HSE06 predicts that Ca3MoO6 (P21/c) has a computed band gap of 3.81 eV.
HSE06 predicts that YSc2In3Se6 (P63/mcm) has a computed band gap of 0.64 eV.
HSE06 predicts that La6WO12 (R-3) has a computed band gap of 4.72 eV.
r2SCAN predicts that BeMoN2 (R3m, #160) has a computed band gap of 1.20 eV.
HSE06 gives Li3ThSnAs3 (R-3m, #166) a computed band gap of 0.18 eV.
HSE06 gives BaCo2F6 (Fm-3m, #225) a computed band gap of 5.01 eV.
HSE06 predicts that Lu2Mn3O7 (Pnnm, #58) has a computed band gap of 2.26 eV.
HSE06 gives YTi3O6 (P-1) a computed band gap of 1.01 eV.